DFT results

| compound | space group | case | method | remark | result |
|---|---|---|---|---|---|
| hexagonal BN | - | defect pair of a boron-on-nitrogen antisite and a substitutional magnesium impurity at the boron site, at the measured lattice, charge +2, spin 1/2, about Cs symmetry, nucleus: B with 3 N at 1.53 to 1.62 Å, part of the defect and with the most spin | r2SCAN on HSE06 geometries | in a test radical the isotropic part was over 25% off the all-electron value | a_iso(¹¹B) 209 MHz; A_dip(¹¹B) (A∥ = A_iso + 2A_dip) 31.4 MHz |
| amorphous InGaZnO_x (In/Ga/Zn molar ratio 1/4/1) | - | Ga atom (bonded to 4 O at 1.81 to 1.88 Å), quenched structure 8, no defects | r2SCAN with semicore states | such values missed their lab check; a learned potential made the glass | C_Q (e²qQ/h) of ⁷¹Ga 17.9 MHz |
| ordered Hf0.5Zr0.5O2 | Pc, No. 7 | defect pair of a substitutional yttrium impurity at the zirconium site and a vacant oxygen site, at an O site coordinated by 1 Hf and 2 Zr (mean distance 2.11 Å), magnetic moment 1 μB in charge state +2 and 0 μB in charge state +1 | r²SCAN | one charge would lose its carrier to a band | mass-weighted displacement ΔQ between charge states +2 and +1 2.67 amu^½ Å; maximum atomic displacement between charge states +2 and +1 0.18 Å |
| W | Im-3m, No. 229 | ordered alloy with Sc on 1 of 16 W sites, charge-neutral W15Sc cell with Pm-3m symmetry | RPBE | - | average lattice parameter a referred to the host unit cell 3.205 Å |
| clean Cu(111) surface | - | Br atom (in BrH2Si; bonded to Si, and to Cu of the surface) of reacted SiH2Br2 (split into BrH2Si (on Cu) and Br (on Cu)), surface coverage 1.14 nm⁻² | r2SCAN ΔSCF on r2SCAN+rVV10 geometries | not checked against measurements; other products may be lower | Br 3d5/2 BE shift (after adding the work function of the surface without adsorbates, reference: Br attached to Si in SiH2Br2 vapor) -2.50 eV; Br 3d5/2 BE shift, initial-state part (adsorbate-free surface WF added, reference: Br bonded to Si in gas-phase SiH2Br2) 0.32 eV; electronic relaxation part of the work-function-corrected bromine 3d5/2 XPS shift vs. Br attached to Si in SiH2Br2 vapour (Φ of the adsorbate-free surface added) -2.82 eV |
| clean h-La2O3(0001) surface | - | B atom (in B2H6; bonded to 3 H, and to O of the surface) of reacted B2H6 (rearranged), surface coverage 0.83 nm⁻² | r2SCAN ΔSCF on r2SCAN+rVV10 geometries | not checked against measurements; other products may be lower; a little less sure, as it converged slowly | B 1s binding energy shift relative to B bonded to 4 H and B in gas-phase B2H6 -2.29 eV; ΔBE_final-state(B 1s) vs. B bonded to 4 H and B in B2H6(g) -1.88 eV |
| an O vacancy near the interface of amorphous Al2O3 on amorphous SiO2 | - | 0.5 Å into the amorphous SiO2 from interface 1, total charge 0, reaction: the O vacancy + H2 → 2 H on its cations | RPBE | one path at one site in one model; not checked against measurements | energy of the initial state with respect to the neutral site plus free H2 0.16 eV; E_TS − E(site⁰) − E(H2, gas) 2.74 eV; E_FS − E(site⁰) − E(H2, gas) 0.21 eV |
| cubic Y2O3 | - | defect pair of a substitutional fluorine impurity at the oxygen site and a substitutional nitrogen impurity at the oxygen site, charge -1, spin 1/2, about C1 symmetry, nucleus: O with 4 Y at 2.21 to 2.29 Å, 2.25 Å from the atom with the most spin | r2SCAN on HSE06 geometries | this charge is never the stable one; the sign means little, as η is near 1 | ¹⁷O nuclear quadrupole coupling e²Qq/h 0.90 MHz |
| H-covered InN(0001) surface with (2×2) periodicity and N adatoms | - | reaction Zn(C2H5)2(g) + H* → ZnC2H5* + C2H6(g) (exchange with a surface group; the molecule's C atom bonds to the surface group's H atom, and the rest of the molecule stays on the surface) at a surface N adatom, cell cross-section 1.30 nm² parallel to the surface | r2SCAN+rVV10 | - | ΔZPE(E_a) from an intermediate state -0.13 eV; ZPE correction to the transition state energy, referenced to the separated reactants -0.03 eV; ZPE contribution to the adsorption energy of the precursor state before reaction -0.01 eV; ZPE correction to the reaction energy, separated reactants → separated products 0.03 eV |
| Mo3Si | Pm-3n, No. 223 | palladium diffusion by exchange with a vacancy, substitutional on the Mo site, paired with V_Mo | r²SCAN | not checked against measurements | solute–vacancy binding enthalpy at 0 K (positive when the pair is bound) 1.15 eV |
| TaP | I4_1md, No. 109 | free-standing 2.05 nm diameter [100] nanowire, 70 atoms per unit cell, composition Ta35P35 | RPBE on rescaled r2SCAN geometries | this method missed its lab check on elements' work functions; partly reconstructed from the ideal cut | work function 3.97 eV |
| Ge–Ge bond scission in the Ge model cluster GeH2(GeH3)–GeH3 by F⁻(aq) | - | adduct-free direct pathway, 1 M etchant, 6 added explicit waters | ωB97M-V/SMD//B3LYP-D4 | this method missed its lab check | electronic energy ΔE of the prereaction complex referenced to the free reactants -30.2 kJ/mol; electronic energy of the first intermediate relative to the separated reactants (with the bond broken and a new group on the center) 78.5 kJ/mol; relative electronic energy of the second intermediate (bond cleaved, new group at the center, separated reactants set to zero) 79.6 kJ/mol; electronic energy of the hydrogen-transfer transition state (TS3) referenced to the infinitely separated reactants 108.9 kJ/mol; electronic energy of the post-reactive complex measured from the reactants at infinite separation 11.3 kJ/mol |
| amorphous In-Zn oxide (In:Zn = 2:1) | - | Zn atom (bonded to 5 O; to 4 O without the defect; 2.52 Å from the defect) at interstitial H (charge +1; as a hydroxyl; nearest metals Zn at 2.4 Å, In at 2.5 Å, Zn at 2.5 Å, In at 2.9 Å and Zn at 3.1 Å) | r²SCAN | not checked against measurements; a learned potential made the glass; without the cell's charged background, about 0.2 eV higher per unit of positive charge; with the core hole its sign may differ | initial-state ΔBE(Zn 1s) vs. the Zn mean in the defect-free film -0.12 eV; change in the atom's initial-state Zn 1s binding energy on introducing the defect 0.34 eV |
| the reaction Mo(C6H6)2(NH3)* → Mo(C6H6)2* + NH3* on Mo/N-terminated β-Mo2N(001) | - | - | harmonic transition-state theory on r2SCAN+rVV10//rev-vdW-DF2 | the same calculation in rev-vdW-DF2 missed its lab check on barriers; an adsorbed state has a lower form, perhaps behind a barrier; the program warned about an electronic state; a lower minimum than the products' lies just after the saddle; no saddle, as the path falls straight to the products | lg(k_rev/s⁻¹) at 300 °C, site-normalised, unit coverages 13.1 |
| wurtzite ZnO doped with Ge (2.08% of cation sites), charge-compensated by cation vacancies (2.08% of cation sites) | - | σ = 0, single SQS configuration, Zn46GeO48 | r2SCAN+rVV10 | - | effective coordination number around Zn 4.0; mean bond distance of Zn to its bonded neighbours 1.964 Å; effective coordination number around Ge 4.0; mean bond distance of Ge to its bonded neighbours 1.774 Å; effective coordination number around O 3.9; mean bond distance of O to its bonded neighbours 1.957 Å |
| rhombohedral Bi2Se3 | R-3m, No. 166 | interstitial phosphorus atom, μ_i = μ_i(pure element) for every species | rev-vdW-DF2 with HSE06 band edges | a lower state may be missing; not checked against measurements | defect formation enthalpy with the Fermi energy at midgap 1.31 eV; lowest-formation-energy charge state at midgap 3 e |
| octafluorocyclobutane adsorbed on amorphous Al2O3 with 7.2 F per nm² | - | coverage 0.90 per nm², intact | r2SCAN+rVV10 | one small patch, and a learned potential made the glass; the surface is metastable, as it has a lower form | shortest interfacial F-Al bond, adsorbate F to substrate Al 2.21 Å; maximum change in C–F bond length upon adsorption 0.043 Å |
| overall reaction 4 TiF4(g) + 6 SiH2Cl2(g) → TiSi2(s) + 3 TiCl4(g) + 4 SiF4(g) + 6 H2(g) | - | - | r2SCAN+rVV10//rev-vdW-DF2 | this method missed its lab check, putting depositions too far uphill | ΔE_rxn (electronic) -5.56 eV; free energy of reaction, ΔG_r, at 200 °C and a partial pressure of 1 bar for each gas -6.37 eV; free energy of reaction, ΔG_r, at 300 °C and a partial pressure of 1 bar for each gas -6.50 eV; free energy of reaction, ΔG_r, at 400 °C and a partial pressure of 1 bar for each gas -6.66 eV |
| bare Re(0001) surface | - | ordered monolayer of the amine C10H6F17N (R-NH2 → RNH2*, R = 1H,1H,2H,2H-perfluorodecyl) | r2SCAN+rVV10 on rev-vdW-DF2 geometries | this kind of calculation missed its lab check | surface coverage that minimizes the energy per molecule (out of 2.54, 3.05 and 3.81) 2.54 molecules/nm² |
| Mo(110)–monoclinic HfO2(010)–Mo(110) junction with O added at an areal density of 5.6 nm⁻² | - | O atom (bonded to 2 Hf at 2.02 to 2.06 Å and 1 Mg at 2.06 Å; bonded to the added Mg; 4.5 Å into the monoclinic HfO2(010) from the electrode's outer plane) at Mg on Hf's site (3.2 Å into the monoclinic HfO2(010) from the electrode's outer plane) in a stack | PBEsol ΔSCF on r2SCAN geometries | atoms' shifts narrowly missed their lab check; one small model of the interface; the shift's zero is unsure by a few tenths of an eV | O 1s XPS chemical shift relative to the average binding energy 3–5.5 Å from the metal electrode in defect-free monoclinic HfO2(010) -0.74 eV; initial-state binding-energy shift ΔE_init of O 1s w.r.t. the site average in pristine m-HfO2(010) at a distance of 3 to 5.5 Å from the metal -0.94 eV; final-state part of the O 1s CLS vs. the mean line in pristine m-HfO2(010) at 3–5.5 Å from the metal 0.20 eV |
| interstitial H near the interface of SiO2 on Si0.75Ge0.25(001) strained to Si | - | site in a-SiO2 at 1.0 Å from interface no. 2, bound to 1 O in the +1 state and to 1 Si in the -1 state | HISS | one site in one model; a metastable level in HSE06; its rebonding leaves an atom further out short of a bond; the same calculation in HSE06 missed its lab check | E_t − E_v (+1/0), Si0.75Ge0.25 0.78 eV; E_t − E_v (0/-1), Si0.75Ge0.25 0.95 eV |
| B/P co-doped amorphous silica (3 B and 2 P per 14 Si, Si28B6P4O75 supercell) | - | reaction P-O + HBr → P-Br + H-O of one molecule with one P-O bond, for a single site chosen for its low-energy transition state, bond length 1.56 Å, the P under attack bound to 4 O and the departing O to 1 B and 1 P at 110° to that bond | PBE0-D3(BJ) on r2SCAN+rVV10 geometries | the glass is a bond-switching model; the highest of 3 saddles; a higher saddle may lie on the way | calculated E_LUMO − E_HOMO at Γ for the TS cell 6.66 eV |
| HF2⁻-induced splitting of the Si–N bond of the water-solvated silicon nitride cluster Si(OH)3-NHSiH3 | - | microsolvated with 1 extra H2O, 1 mol·L⁻¹ etchant, associative (via adduct) | ωB97M-V/SMD//B3LYP-D4 | this method missed its lab check; with so few waters the separated reactants lie too high, so the etchant seems too reactive | relative free energy of the product complex (PC) at 25 °C, with the sum of the isolated reactants set to zero -23.7 kJ/mol |
| HfO2:Eu (6.25 cat%) in the monoclinic P21/c phase with compensating V_O on 1.56% of sites | - | σ = 0, single SQS configuration, Hf30Eu2O63 | PBEsol | not checked against measurements | E − E_Pca2_1 -46.1 meV per formula unit |
| H_i in a-In-Sn-Zn-O (In:Sn:Zn = 4:1:1) | - | +1 charge state, OH with O bonded to Zn (1.99 Å) and In×2 (2.16/2.31 Å), d(H···O) = 2.01 Å to the next O | r²SCAN | a learned potential made the glass; this method's wavenumbers just missed their lab check | O-H stretching vibration wavenumber without anharmonic correction 3509 cm⁻¹; R_O-H 0.976 Å; net Bader charge of H 0.60 e |
| splitting of surface-bound N2H4 into 2 surface-bound NH2 fragments on the (211) face of iridium already carrying 9.1 NH per square nanometer | - | 1.09 nm² of surface per periodic cell | r2SCAN+rVV10//rev-vdW-DF2 | not checked against measurements; the layer rearranges into a higher form than its reference, and a lower one may exist | ΔE of reaction with adsorbates at infinite separation -1.13 eV |
| Al(CH3)2* → Al(CH3)* + CH3* on the (110) face of RhAl, Al/Rh-terminated, with 8.9 C nm⁻² preadsorbed | - | 1.01 nm² of surface per periodic cell | harmonic transition-state theory on RPBE//rev-vdW-DF2 | the surface itself rearranges; the layer rearranges into a lower form than its reference; the layer has a lower arrangement that the search missed; counts from the reactant's rearranged layer; the top may be too high, as its layer is in a higher form than the reactant's; may include a further rebuilding of the surface; the layer is metastable; no saddle, and the path may rise further | base-10 logarithm of the forward reaction rate constant in s⁻¹ at 200 °C 11.4; base-10 logarithm of the forward reaction rate constant in s⁻¹ at 300 °C 11.8; base-10 logarithm of the forward reaction rate constant in s⁻¹ at 400 °C 12.1; lg(k_rev/s⁻¹) at 300 °C, site-normalised, unit coverages 4.9 |
| a-Ga-Zn-O (cation ratio Ga:Zn = 5:1) | - | O atom (neighbours Ga at 1.89 Å (which has 4 O), Ga at 1.90 Å (4 O), Ga at 2.02 Å (5 O), Ga at 2.05 Å (5 O); 3.69 Å from the defect) at an O vacancy (charge +2; the missing O was bonded to 3 Ga; nearest metals Ga at 1.8 Å, Ga at 1.9 Å, Ga at 2.6 Å, Ga at 3.2 Å and Ga at 3.3 Å), spectral broadening 1 eV, measured ZnO peak used as the energy calibration standard | r2SCAN with half a core hole | not checked against measurements; a learned potential made the glass; includes a lasting rearrangement of the glass | maximum cross section σ_max of the sole O K-edge absorption peak 1.61 Mb |
| the reaction SiH3CH3* → CH3* + SiH3* on Co/Si-terminated CoSi(100) precovered with 4.3 PF3 per nm² | - | 1.17 nm² cell | RPBE//rev-vdW-DF2 | - | E_TS − E_IS, with the adsorbed reactant as initial state 1.76 eV; reverse activation energy relative to the separately adsorbed products 1.34 eV; E_TS − E(gas-phase reactant) 1.72 eV |
| N_O at the (-111) twin boundary in monoclinic HfO2 | - | substituting on the most compressed O site, charge -1, one solute atom per 1.32 nm² | r²SCAN | not checked against measurements; no finite-size charge correction; the two grains differ in potential | energy of the segregated solute minus that of the solute on a substitutional site in bulk HfO2 -0.16 eV |
| 2-atom Mg cluster on bare β-Si3N4(0001) | - | lowest-energy geometry found, no chemical reaction with the support | HSE06+D3(BJ)//r2SCAN+rVV10 | the same calculation in r2SCAN+rVV10 missed its lab check; the intact adatom is only metastable; the surface is metastable, as it has a lower form | binding energy per atom relative to isolated adatoms (positive = bound) -0.04 eV; energy cost of splitting off one atom as an isolated adatom -0.08 eV |
| the aqueous cleavage of the Al-P bond of Al(OH)2(H2O)-PH2 (a cluster model of AlP) by HCl | - | 3 further explicit waters, etchant at 1 mol/L, its parts already together, a path on which the metal first binds the new group | PBE0-D3(BJ)/SMD//B3LYP-D4 | this method missed its lab check; the change with temperature is unreliable; the metal has fewer neighbors than in many solids, so may react far more easily than its film; the metal may hold too few waters; ωB97M-V's barriers on metals are below measured ones | per-bond log10 TST rate (rate in s⁻¹) for 1 M preassociated etchant at T = 80 °C 7.2 |